Simulation summary

We ran r2SCAN meta-GGA on ScZr2Ni4Si4 (space group Immm) and found that its g(EF) is 0.57 per eV per atom.